When C trapped at a vacancy of Si in TaSi2 (P6222) (C next to 5 Si and 5 Ta) is calculated with RPBE on rescaled r²SCAN geometries (remark: not checked against measurements), the interstitial C–vacancy binding energy without zero-point correction (positive = attractive) is 1.82 eV and the C–vacancy binding energy (relative to interstitial C, positive for attraction, with r2SCAN ZPE correction) is 1.91 eV.

When carbon trapped by the niobium vacancy in hexagonal niobium disilicide (P6₂22, No. 180) (carbon with 4 Si in its first coordination shell) is calculated with r²SCAN+rVV10 on rescaled r²SCAN geometries (remark: not checked against measurements), the interstitial C–vacancy binding energy without zero-point correction (positive = attractive) is 1.05 eV and the C–vacancy binding energy (relative to interstitial C, positive for attraction, with r2SCAN ZPE correction) is 1.04 eV.

When C trapped at a vacancy in Au (Fm-3m) (C next to 5 Au) is calculated with RPBE on rescaled r²SCAN geometries (remark: not checked against measurements), the interstitial C–vacancy binding energy without zero-point correction (positive = attractive) is 0.18 eV and the C–vacancy binding energy (relative to interstitial C, positive for attraction, with r2SCAN ZPE correction) is 0.20 eV.

We ran r²SCAN+rVV10 on rescaled r²SCAN geometries on carbon trapped by the boron vacancy in hexagonal hafnium diboride (P6/mmm, No. 191) (carbon with 3 B in its first coordination shell) (remark: not checked against measurements) and found that its interstitial C–vacancy binding energy without zero-point correction (positive = attractive) is 6.25 eV and its C–vacancy binding energy (relative to interstitial C, positive for attraction, with r2SCAN ZPE correction) is 6.30 eV.